DFT results

Q: What does DFT (PBE) give for CdZn$_3$S$_4$ (P3m1, trigonal) (+1.6% strain applied along the [0001] axis)?
A: The unit-cell parameter a is 3.903 Å, the unit cell dimension c is 13.17 Å, the volumetric mass density is 4.173 g cm⁻³, the ⟨d$_{NN}$⟩ is 2.392 Å, the minimum first-shell distance around Cd is 2.510 Å and the longest Cd bond length in the first coordination shell is 2.571 Å.

Task: estimate the HSE06 hybrid DFT result for a nanosheet of W$_2$Se$_3$Te (biaxial strain ε$_∥$ = +1.6%).
Answer: calculated direct band gap 1.732 eV

Q: What does SCAN give for Cd$_3$HgZn$_2$Te$_6$ (P3m1, trigonal)?
A: The electron effective mass m* is 0.05 m_0.

Task: estimate the DFT-LDA result for Li$_2$MgSn (Fm$\bar{3}$m, cubic).
Answer: formation energy from the elements -0.39 eV atom⁻¹